DFT results

hexagonal MgCN₂ (magnesium cyanamide) (P6₃/mmc, #194), Sb_{Mg}, 1 of 18 replaced; DFT (LDA); cell spin magnetic moment 0.999 μB; largest local spin magnetic moment μ_spin 0.517 μB
tetragonal MnCu₂AgSe₄ (I-42m, #121), Cd_{Ag}, 1 of 4 replaced; DFT-HSE06; cell spin magnetic moment 9.005 μB; largest local spin magnetic moment μ_spin 3.854 μB
triclinic TiCa₄N₄ (P-1, #2), Sc_{Ti}, 1 of 4 replaced; DFT-PBEsol (remark: doubtful: the moment doesn't fit the electron count, so bands are partly filled on this k-mesh); cell spin magnetic moment 0.767 μB; largest local spin magnetic moment μ_spin 0.111 μB
ilmenite LN, Pd_{Li}, 1 of 8 replaced; DFT-r2SCAN; cell spin magnetic moment 1 μB; largest local spin magnetic moment μ_spin 0.814 μB
cubic perovskite barium tin oxide, Ru_{Sn}, 1 of 8 replaced; mBEEF; cell spin magnetic moment 2 μB; largest local spin magnetic moment μ_spin 1.424 μB
rhombohedral Al₂GaBAs₄ (R3m, #160), Al_{As}× (next to 1 Al and 3 B), 32 atoms per supercell; SOGGA (remark: doubtful: the moment doesn't fit the electron count, so bands are partly filled on this k-mesh); cell spin magnetic moment 1.543 μB; largest local spin magnetic moment μ_spin 0.081 μB
tetragonal GeS₂ (germanium(IV) sulfide) (P4₂/nmc, #137), In_{Ge}, 1 of 18 replaced; TASK (remark: doubtful); cell spin magnetic moment 1 μB
orthorhombic Zn₃S₂Te (Imm2, #44), V_{Zn}× (next to 3 S and 1 Te), 30 atoms per supercell; DFT-HSE06 (remark: doubtful); cell spin magnetic moment 0.500 μB; largest local spin magnetic moment μ_spin 0.124 μB
kesterite CZGS (I-4, #82), P_{Ge}, 1 of 5 replaced; vdW-DF2 (remark: doubtful: the moment doesn't fit the electron count, so bands are partly filled on this k-mesh); cell spin magnetic moment 0.725 μB; largest local spin magnetic moment μ_spin 0.083 μB
tetragonal KAgF₄ (potassium tetrafluoroargentate(III)) (I4/mcm, #140), O_{F}, dopant: O, 12.5%; DFT-r2SCAN; cell spin magnetic moment 1 μB; largest local spin magnetic moment μ_spin 0.870 μB
orthorhombic ordered ZnSe₀.₇₅Te₀.₂₅ (Pmm2, #25), Sb_{Te}, 1 of 4 replaced; HSE06+D3(BJ) (remark: doubtful); cell spin magnetic moment 0.500 μB; largest local spin magnetic moment μ_spin 0.174 μB
zincblende indium(III) nitride, Ag_{In}, 1 of 16 replaced; DFT-PBEsol; cell spin magnetic moment 2.046 μB; largest local spin magnetic moment μ_spin 0.376 μB